Simulation summary

formula & symmetry & system & theory & result \\
\hline
Ga$_{3}$RhY$_{2}$ & - & thin (10$\bar{1}$0)-oriented layer, thickness t ≈ 14 Å (ordered-cell indices), In substitution at the outermost Ga sites & HSEsol & work function Φ 3.35 eV \\
(11$\bar{2}$0) AlCrF$_{6}$ surface & R$\bar{3}$ & 5.0 Å thick & HSE & mean nearest-neighbour distance 1.745 Å; film thickness measured between the outermost atomic centers 5.524 Å; minimum atomic pair distance r$_{min}$ 1.643 Å \\
FeCo3Ni8 & P-31m & - & r²SCAN & magnetic moment 1.16 μB per atom \\
CaScAu4 & - & (110) film, about 10 Å thick, with Cu for the outermost Au & HISS & theoretical VBM–CBM gap 0.00 eV \\
Ca4AlGa3As4O4 & Cm & - & HSE & average Al nearest-neighbor distance 1.751 Å; average Ga nearest-neighbor distance 1.866 Å \\
(010) S$_{5}$Sc$_{5}$Se surface & P$\bar{1}$ & 5.5 Å thick & r²SCAN & mean nearest-neighbour distance 2.534 Å; film thickness measured between the outermost atomic centers 3.943 Å; minimum atomic pair distance r$_{min}$ 2.411 Å \\
KNaNbO$_{6}$Ta & Pmmm & - & GGA-PBEsol & average electron effective mass 0.39 mₑ \\
Hf$_{2}$NbS$_{10}$Zr$_{2}$ & P$\bar{3}$m1 & neutral Nb self-interstitial, 45 atoms/cell & optB88-vdW & density of states within about 0.4 eV of the Fermi energy 0.363 states/eV per atom \\